Calculated properties

## reaction Zn(iPr-amd)(C2H5)* → Zn(iPr-amd)* + C2H5* on Co(0001), iPr-amd: N,N'-diisopropylacetamidinate
optB88-vdW//rev-vdW-DF2 results
remark: the same calculation in rev-vdW-DF2 missed its lab check
activation barrier from the adsorbed reactant: 0.50 eV
energy of the transition state relative to the gas-phase reactant: -1.88 eV

## gaseous ScCl3(thf), name: trichloro(tetrahydrofuran)scandium
PBE0-D3(BJ)//ωB97X-D3(BJ) results
remark: not checked against measurements
vertical ionization energy: 10.23 eV
adiabatic ionization energy: 9.60 eV
adiabatic electron affinity: 0.50 eV
anion vertical detachment energy: 1.29 eV